Computed values

| crystal | symmetry | case | theory | remark | valence band maximum below the vacuum level [eV] |
|---|---|---|---|---|---|
| monoclinic Sn3S5Se | Cm, #8 | isolated sheet, number of layers: 1 | PBEsol+D3(BJ) | doubtful | 6.19 |
| c-BP | - | (110) face, 11.3 Å slab | PBEsol | - | 5.56 |